crystal; space group; case; functional; remark; result
cerium-doped ZrO2 in the polar Pca2_1 phase, Ce on 12.5% of cation sites; -; single-domain (111) epitaxial film at +2% in-plane biaxial strain, single Zr28Ce4O64 SQS, 1 ∥ long axis, 3 ∥ polarization defined relative to the fluorite phase; DFT-PBEsol; not checked against measurements; "elastic constant C44 69 GPa; elastic constant C55 54 GPa; elastic constant C66 85 GPa"
am-InGaZnO4; -; "Ga atom (bonded to 4 O; 3.79 Å from the defect) at an O vacancy (charge +2; the missing O was bonded to 1 In, 2 Ga and 1 Zn; nearest metals In at 2.3 Å, Zn at 2.3 Å, Ga at 2.4 Å, Ga at 2.7 Å and Ga at 2.9 Å)"; DFT-r2SCAN; "such values missed their lab check; a learned potential made the glass; includes a lasting rearrangement of the glass"; "quadrupole coupling C_Q of ⁷¹Ga -18.8 MHz; field-gradient asymmetry η 0.69"
Hf0.5Zr0.5O2 with the monoclinic P21/c structure, Ga acceptors on 6.25% of the cation sublattice, O-site vacancies (1.56%) providing charge compensation; -; polar-phase (001) in-plane lattice, ε_∥ = +3%, this phase in its lowest-energy epitaxial orientation, single quasirandom Hf15Zr15Ga2O63 supercell; r²SCAN+rVV10; -; "effective coordination number of Ga 4.9; mean bond length of Ga 1.975 Å; effective coordination number of Hf 6.5; mean bond length of Hf 2.127 Å; effective coordination number of Zr 6.4; mean bond length of Zr 2.135 Å"
NbAl3(100) surface; #139; axes: 3.8 × 3.8 × 8.6 Å; r²SCAN+rVV10//rev-vdW-DF2; not checked against measurements; surface energy 2.36 J/m2
amorphous SiO2 surface with OH at an areal density of 4.1 nm⁻²; -; B atom (bonded to 3 O of the surface) of the adsorbed product of the step O-H* + (O)2BCl* → (O)3B* + HCl (earlier: BCl3 binds at O-H and loses Cl as HCl, then the grafted group loses Cl as HCl to another O-H), adsorbed at a surface density of 0.69 × 10¹⁴ per cm²; r²SCAN+rVV10; "one small patch, and a learned potential made the glass; the surface is metastable, as it has a lower form; the product may have lower forms"; "shortest bond length B-O (to the surface) 1.35 Å; longest bond length B-O (to the surface) 1.41 Å; height above the adsorbate-free surface's top heavy atom -0.6 Å"
bare C54-TiSi2(001); -; (ethylcyclopentadienyl)(pyrrolyl)ruthenium adsorbed, 1.57 nm² cell, gas at 10 Pa; transition-state theory on rev-vdW-DF2//r²SCAN+rVV10; "not checked against measurements; the adsorbed molecule has a nearly broken bond; the slab has a lower form"; log10 of the equilibrium fractional coverage by the intact molecule, ignoring reactions (250 °C) 0.0
amorphous Si3N4 with 4.3 NH2 and 4.3 NH per nm²; -; reaction N-H* + HfCpCl3 → N-HfCl3* + CpH (HfCpCl3 = trichloro(cyclopentadienyl)hafnium), 1.16 nm² cell; HSE06-D3(BJ)//r²SCAN+rVV10; "r2SCAN+rVV10 missed its lab check on barriers; its edge-sharing tetrahedra may be unusually reactive; one patch of a glass that a learned potential made; the slab has a lower form"; "activation barrier (from the adsorbed state) 1.82 eV; transition-state energy (relative to the separated reactants) 0.11 eV"
O vacancy in amorphous Ga–Zn–O with a cation ratio Ga:Zn of 2:1; -; 168-atom supercell, sample 8; HISS + transition-state theory with r²SCAN prefactors; "a learned potential made the glass; not checked against measurements; corrected for the glass's own relaxation"; "log10 of the defect's diffusivity in cm²/s (at 100 °C, Fermi level at the conduction band minimum, with trapping at charge 0) -46.5; log10 of the defect's diffusivity in cm²/s (at 200 °C, Fermi level at the conduction band minimum, with trapping at charge 0) -36.8; log10 of the defect's diffusivity in cm²/s (at 300 °C, Fermi level at the conduction band minimum, with trapping at charge 0) -30.5; log10 of the defect's diffusivity in cm²/s (at 400 °C, Fermi level at the conduction band minimum, with trapping at charge 0) -26.1"
gaseous CH2FO; -; name: fluoromethoxy radical; ωB97M-V without VV10//ωB97X-D3(BJ); -; dipole moment 2.16 D
ordered Sc0.125Al0.875N; #8; cobalt interstitial defect (Co_i), ordered alloy; DD-RSH-CAM; "a lower state may be missing; less sure for a partly filled d or f shell; this method missed its lab check"; "transition level above valence band (+2/+1) 3.19 eV; transition level below conduction band (+2/+1) 2.82 eV; transition level above valence band (+1/0) 5.15 eV; transition level below conduction band (+1/0) 0.86 eV; transition level above valence band (0/-1) 5.64 eV; transition level below conduction band (0/-1) 0.37 eV"
gas-phase reaction [Be(OiPr)2]2 → 2 Be(OiPr)2; -; -; PBE0-D3(BJ); not checked against measurements; "dissociation enthalpy at 298 K 245.6 kJ/mol; reaction entropy at 298 K and 1 bar 240 J/(mol K)"
H-covered Si(110); -; "reaction SiH3CH3(g) + H* → SiH2CH3* + H2(g) (exchange with a surface group; the molecule's Si atom gives one of its own H atoms to the leaving group, and takes the surface's) at a surface Si atom, 1.25 nm² cell"; HSE06-D3(BJ)//r²SCAN+rVV10 with a CCSD(T) cluster correction; "not checked against measurements; a lower path may exist"; "activation barrier (from the adsorbed state) 2.75 eV; transition-state energy (relative to the separated reactants) 2.51 eV; reverse barrier (from the adsorbed products) 2.59 eV; overall barrier (largest rise from any state to a later one, desorption included) 2.75 eV"
Rh; #225; freestanding (100) thin film (t = 1.33 nm), 7-layer slab; PBEsol on rescaled r²SCAN geometries; not checked against measurements; "excess energy over the bulk crystal (0 K) 0.356 eV/atom; excess energy per nominal surface area (0 K) 2.79 J/m²"
single Ru adatom on a pseudomorphic Ru monolayer on Ir(111); -; -; r²SCAN+rVV10; "not checked against measurements; the added element's arrangement is assumed"; hopping diffusion barrier in the easiest direction 0.485 eV
the gas-phase dissociative ionization e⁻ + SiHBr2 → SiHBr + Br⁺ + 2 e⁻; -; -; PBE0-D3(BJ)//ωB97X-D3(BJ); not checked against measurements; thermochemical threshold energy at 0 K 14.60 eV
one CO molecule on free-standing monolayer h-BN with a ten-atom hole (two fused rings) whose 8 rim atoms each carry one H; -; at the permeation transition state, relaxed defect with two inequivalent sides, one labeled upper; r²SCAN+rVV10; -; calculated gap between the filled and empty levels at Γ (in a periodic sheet of 94 atoms) 3.76 eV